First-principles data

When the (010) surface of Al5Rh6Ti in Cmmm (19.0 Å film) is calculated with PBEsol, the electronic density of states near the Fermi level (within about 0.2 eV) is 0.426 states/eV per atom. We ran optB88-vdW on the (100) surface of Ir2BaAs2 in I4/mmm (4.0 Å film) and found that its electronic density of states near the Fermi level (within about 0.2 eV) is 0.920 states/eV per atom. We ran HSE06 on the (110) surface of Ti2Zr2HfN5 in I4mm (8.9 Å film) and found that its electronic density of states near the Fermi level (within about 0.2 eV) is 0.306 states/eV per atom. We ran r2SCAN+D3(BJ) on the (100) surface of MoTa4 in I4/m (14.6 Å film) and found that its electronic density of states near the Fermi level (within about 0.2 eV) is 0.941 states/eV per atom. We ran r2SCAN on the (11-20) surface of Ni2Co2Fe in R3m (4.9 Å film) and found that its electronic density of states near the Fermi level (within about 0.2 eV) is 0.766 states/eV per atom, its spin polarisation of the electronic states near the Fermi level is -62.21 % and its highest spin moment of any atom is 3.252 μB. When the (100) surface of FeCoPt2 in I4/mmm (9.4 Å film) is calculated with BEEF-vdW, the electronic density of states near the Fermi level (within about 0.2 eV) is 0.886 states/eV per atom, the spin polarisation of the electronic states near the Fermi level is -58.83 % and the highest spin moment of any atom is 3.143 μB. When Pt2CoW in I4/mmm is calculated with r2SCAN+rVV10, the electronic density of states near the Fermi level (within about 0.2 eV) is 1.048 states/eV per atom, the mean Fermi speed is 2.712 10⁵ m/s, the spin polarisation of the electronic states near the Fermi level is -43.64 % and the highest spin moment of any atom is 1.678 μB. We ran LDA on the (010) surface of RhNb in P21/m (13.6 Å film) and found that its electronic density of states near the Fermi level (within about 0.2 eV) is 0.969 states/eV per atom. When the (100) surface of Zn3Ag2Au6 in C2/m (9.2 Å film) is calculated with r2SCAN+SOC (remark: doubtful), the electronic density of states near the Fermi level (within about 0.2 eV) is 0.330 states/eV per atom. We ran PBEsol on the (100) surface of Mg3Rh2Zn4 in C2/m (8.3 Å film) and found that its electronic density of states near the Fermi level (within about 0.2 eV) is 0.343 states/eV per atom. When the (100) surface of In3Ti4Hf2 in C2/m (6.9 Å film) is calculated with HSEsol, the electronic density of states near the Fermi level (within about 0.2 eV) is 0.568 states/eV per atom. We ran PBEsol on the (100) surface of LaAg4Al2 in I4/mmm (3.5 Å film) (remark: doubtful) and found that its electronic density of states near the Fermi level (within about 0.2 eV) is 0.577 states/eV per atom. When Co5ZrHf4 in P4/mmm is calculated with HSE06 (remark: doubtful), the electronic density of states near the Fermi level (within about 0.2 eV) is 0.290 states/eV per atom and the spin polarisation of the electronic states near the Fermi level is 64.06 %. We ran AM05 on the (100) surface of Ni2PtFe6 in C2/m (10.5 Å film) and found that its electronic density of states near the Fermi level (within about 0.2 eV) is 0.927 states/eV per atom, its spin polarisation of the electronic states near the Fermi level is -58.29 % and its highest spin moment of any atom is 3.160 μB. We ran r2SCAN on the (001) surface of β-Mn-type Ag2Pd3S (5.4 Å film) and found that its electronic density of states near the Fermi level (within about 0.2 eV) is 0.473 states/eV per atom. We ran r2SCAN-L on Pd3Ag in P63/mmc and found that its electronic density of states near the Fermi level (within about 0.2 eV) is 1.175 states/eV per atom.